Computed values

Au5Cs6I (C2/m) by DFT-r2SCAN → mean net atomic charge of Cs from Bader analysis 0.80 e, mean net atomic charge of Au from Bader analysis -0.79 e, mean net atomic charge of I from Bader analysis -0.80 e
α-Ga2O3 (R-3c) by DFT-r2SCAN → mean net atomic charge of Ga from Bader analysis 2.00 e, mean net atomic charge of O from Bader analysis -1.34 e
Mg8RhAg2 (C2/m) by DFT-r2SCAN → mean net atomic charge of Mg from Bader analysis 1.41 e, mean net atomic charge of Rh from Bader analysis -5.07 e, mean net atomic charge of Ag from Bader analysis -3.11 e
Ru3Ta (P-6m2) by DFT-r2SCAN → mean net atomic charge of Ta from Bader analysis 0.64 e, mean net atomic charge of Ru from Bader analysis -0.21 e
Ca2EuO8V2 (R-3m) by DFT-r2SCAN → mean net atomic charge of Ca from Bader analysis 1.64 e, mean net atomic charge of Eu from Bader analysis 1.77 e, mean net atomic charge of V from Bader analysis 2.22 e, mean net atomic charge of O from Bader analysis -1.19 e
FeO8P2Te (P-1) by r²SCAN+U → mean net atomic charge of Fe from Bader analysis 1.54 e, mean net atomic charge of P from Bader analysis 3.87 e, mean net atomic charge of Te from Bader analysis 2.57 e, mean net atomic charge of O from Bader analysis -1.48 e
KCu3O2(AsO4)2 (C2/m) by DFT-r2SCAN → mean net atomic charge of K from Bader analysis 0.90 e, mean net atomic charge of Cu from Bader analysis 1.36 e, mean net atomic charge of As from Bader analysis 2.76 e, mean net atomic charge of O from Bader analysis -1.05 e
AgAu6Ga (P4/mmm) by DFT-r2SCAN → mean net atomic charge of Ag from Bader analysis 0.28 e, mean net atomic charge of Au from Bader analysis -0.17 e, mean net atomic charge of Ga from Bader analysis 0.73 e
KMo6S8 (R-3) by DFT-r2SCAN → mean net atomic charge of K from Bader analysis 0.83 e, mean net atomic charge of Mo from Bader analysis 1.06 e, mean net atomic charge of S from Bader analysis -0.90 e
B4Co4U (P42/nmc) by DFT-r2SCAN → mean net atomic charge of U from Bader analysis 1.71 e, mean net atomic charge of Co from Bader analysis 0.03 e, mean net atomic charge of B from Bader analysis -0.46 e
InRh8Y3 (R3m) by DFT-r2SCAN → mean net atomic charge of Y from Bader analysis 1.68 e, mean net atomic charge of Rh from Bader analysis -0.69 e, mean net atomic charge of In from Bader analysis 0.46 e
La2Ni2Sr (P4/mbm) by DFT-r2SCAN → mean net atomic charge of Sr from Bader analysis 0.81 e, mean net atomic charge of La from Bader analysis 0.97 e, mean net atomic charge of Ni from Bader analysis -1.38 e
Ge3Nb3V2 (P63/mcm) by DFT-r2SCAN → mean net atomic charge of Nb from Bader analysis 0.76 e, mean net atomic charge of V from Bader analysis 0.79 e, mean net atomic charge of Ge from Bader analysis -1.29 e
C30H22Br8Cd2N4O12 (P-1) by r²SCAN+rVV10 → mean net atomic charge of N from Bader analysis -1.34 e, mean net atomic charge of H from Bader analysis 0.29 e, mean net atomic charge of Cd from Bader analysis 1.39 e, mean net atomic charge of C from Bader analysis 0.38 e, mean net atomic charge of O from Bader analysis -1.25 e, mean net atomic charge of Br from Bader analysis -0.03 e
Cs2I4KRb (P2/m) by r²SCAN+rVV10 → mean net atomic charge of Cs from Bader analysis 0.81 e, mean net atomic charge of Rb from Bader analysis 0.82 e, mean net atomic charge of K from Bader analysis 0.84 e, mean net atomic charge of I from Bader analysis -0.82 e
PuSe3Tl2 (C2/m) by r²SCAN+rVV10 → mean net atomic charge of Tl from Bader analysis 0.54 e, mean net atomic charge of Pu from Bader analysis 1.80 e, mean net atomic charge of Se from Bader analysis -0.96 e